Computed values

WC gives ScAl2N3 in I-4m2 (+2% uniaxial strain along [001]) a volume of 11.8 Å³ per atom.

DFT (PBEsol) gives NbCuNi6 in Cmmm a density of states within about 0.4 eV of the Fermi level of 1.225 states/eV per atom, a shear modulus (Hill average) of 81.55 GPa, a Young's modulus (Hill average) of 217.9 GPa, a highest zone-centre vibration of the computed cell of 278.9 cm⁻¹, an energy of mixing from NbNi3 and CuNi3 in the I4/mmm structure of 43.29 meV/atom and a Poisson's ratio (Hill average) of 0.336.

MN12-SX gives B2PAs in Pmc2_1 (-1.2% biaxial strain parallel to (001)) a calculated band gap of 1.41 eV.

PET-OMat-S (machine-learned potential) gives CdSb2 in I4_122 a volume of 33.0 Å³ per atom.